According to HSE06@PBE, Al2AsSb (space group #156) (-2% biaxial strain in the (0001) plane) has a calculated band gap of 1.16 eV. According to SCAN, gray antimony (Sb) (-1.2% uniaxial strain along [0001]) has an energy relative to the unstrained cell of 0.699 meV/atom and a uniaxial stress, positive in tension of -0.567 GPa.